We ran PET-OMat-S (machine-learned potential) on Ge substituting for Al (site 5 of 5) in WMoAl10 [P312] (1 in 40) and found that its ΔE_sub is 0.59 eV.
When B substituting for N (next to 6 Ti) in Ti3MoAl2N2 [P3m1] (1 in 8) is calculated with GGA-PBE, the ΔE_sub is 2.65 eV.
When nitrogen substituting for oxygen (site 2 of 4) in Sr3Hf2TaO9 [P4/mmm] (1 of 18 replaced) is calculated with MACE-MPA-0 (machine-learned potential), the ΔE_sub is 2.71 eV.
When indium substituting for magnesium in MgSc4CdAl2 [R-3m] (1 of 4 replaced) is calculated with DFT-LDA, the ΔE_sub is -0.81 eV.
We ran PET-MAD-S 1.6 (machine-learned potential) on fluorine substituting for nitrogen in TiN [I4/mmm] (+0.75% biaxial strain in the (001) plane, 1/16 doping) and found that its ΔE_sub is -0.31 eV.
When aluminum substituting for tin (next to 5 S and 1 Se) in SnSSe [P1] (1 of 8 replaced) is calculated with vdW-DF-cx (remark: doubtful: it includes the strain energy of another functional's geometry), the ΔE_sub is -0.64 eV.
We ran r2SCAN meta-GGA on Zn substituting for Ga (site 2 of 5) in Ga5AlAs6 [P3m1] (1 in 15) (remark: doubtful: it includes the strain energy of another functional's geometry) and found that its ΔE_sub is 0.78 eV.
We ran PET-OMat-S+D3(BJ) (machine-learned potential) on tin substituting for aluminum in ScAlSe3 [P3m1] (1 of 7 replaced) and found that its ΔE_sub is 1.70 eV.
When carbon substituting for boron in LaB6 [Pm-3m] (1 of 24 replaced) is calculated with PBE+D4 (remark: doubtful: it includes the strain energy of another functional's geometry), the ΔE_sub is 1.37 eV.
When Hf substituting for Ta in TaNbO5 [Pm] (1 in 4) is calculated with GGA-PBE (remark: doubtful: it includes the strain energy of another functional's geometry), the ΔE_sub is 0.57 eV.
When titanium substituting for yttrium in YSc2In2N5 [R3m] (1 of 4 replaced) is calculated with GGA-PBE, the ΔE_sub is 0.68 eV.
We ran PBE+D3(BJ) on tantalum substituting for niobium in NbWSe3Te [P3m1] (1 of 4 replaced) and found that its ΔE_sub is 0.24 eV.
When Ga substituting for Sn (site 3 of 3) in SnSi3 [R3] (1 in 6) is calculated with r²SCAN+rVV10 (remark: doubtful: it includes the strain energy of another functional's geometry), the ΔE_sub is 0.05 eV.
We ran MACE-MPA-0 (machine-learned potential) on gallium substituting for indium in chalcopyrite LiInTe2 (1 of 8 replaced) and found that its ΔE_sub is 0.02 eV.
We ran DFT-LDA on As substituting for Te (site 3 of 9) in Bi2Sb4Te9 [P1] (1 in 18) (remark: doubtful: it includes the strain energy of another functional's geometry) and found that its ΔE_sub is 0.75 eV.
When bismuth substituting for selenium (site 1 of 2) in WSeS [P-1] (1 of 8 replaced) is calculated with r2SCAN meta-GGA (remark: doubtful: it includes the strain energy of another functional's geometry), the ΔE_sub is 2.50 eV.